Computed values

1. (100) AcZnPO surface (space group P4/nmm, no. 129), 6.1 Å thick layer: DFT-r2SCAN valence band maximum below the vacuum level 3.8 eV
2. (100) Sr₂Cu₃O₅ surface (space group Cmmm, no. 65), 5.8 Å thick layer: DFT-HSE06 workfunction 3.9 eV
3. HfSnSSe3, neutral S-on-Sn antisite in a sheet, 24-atom cell, from the pure elements: PET-OMat-S+D3(BJ) (machine-learned potential) defect formation enthalpy ΔH_f 1.9 eV
4. Ru₂Ni₃Cu₂ (space group R-3m, no. 166), Au-for-Ni substitution (Au_Ni) (next to 12 Ni), doped with 16.7% gold: optB88-vdW (remark: doubtful) net magnetic moment of the simulation cell (spin only) 1.881 Bohr magnetons
5. HfMoN (space group P3m1, no. 156), neutral vacant Hf site (Va_Hf), 27-atom host supercell: DFT-HSE06 D(E) averaged from about 0.4 eV below to about 0.4 eV above E_F 0.323 states/eV per atom
6. In4P3As (space group Pmm2), Se substituting for As, 1 in 4: DFT-PBEsol energy of substitution 0.2 eV
7. WCo₂Ni (space group I4/mmm, no. 139): SevenNet-0 (machine-learned potential) bulk modulus B_0 240 GPa
8. Hf₂Cu₂Ga (space group P4/mbm, no. 127), Sn-for-Ga substitution (Sn_Ga), 1-in-6 replacement: DFT-PBEsol energy of substitution -0.2 eV